r2SCAN+rVV10 with HSE06 band edges predicts that F-43m ScAuSn(110) covered by Fd-3m La2Zr2O7(110) has a valence band offset of La2Zr2O7 with respect to ScAuSn of -4.28 eV and a conduction band offset of La2Zr2O7 with respect to ScAuSn of 1.11 eV.

r2SCAN+rVV10 gives P4132 Ta3Al2C(100) on I4/mmm SrO2(001) a shortest distance across the interface of 1.73 Å and an interfacial dipole shift of 1.86 eV.